Simulation summary

According to B3LYP-D4/C-PCM with 12 explicit outer waters, the [VO2F3]²⁻ anion in water (trigonal bipyramidal, S = 0) has a mean bond length from V to F of 1.913 Å, a mean bond length from V to oxo of 1.627 Å, a number of hydrogen bonds donated to the outer waters of 0.00 and a number of hydrogen bonds accepted from the outer waters of 8. According to B3LYP-D4/C-PCM with 12 explicit outer waters, the [VF5(H2O)]²⁻ anion in water (octahedral triplet, two unpaired electrons) has a mean bond length from V to F of 1.946 Å, a mean bond length from V to water of 2.115 Å, a number of hydrogen bonds donated to the outer waters of 2 and a number of hydrogen bonds accepted from the outer waters of 9.